Computed values

r2SCAN meta-GGA predicts that Al substituting for As in Sc4AsTe3 in Cmmm (1 in 4) has a lattice constant a of 8.274 Å, a cell parameter along the b axis of 11.63 Å, a c-axis lattice parameter of 4.072 Å, a mean distance between the dopant and its 6 nearest neighbours of 2.763 Å and an atomic volume change ΔΩ/Ω0 of 0.695 %.
r2SCAN+SOC gives MgNb2Ir3 in P4/mmm (remark: doubtful: it includes the strain energy of another functional's geometry) an E_f of -0.54 eV atom⁻¹.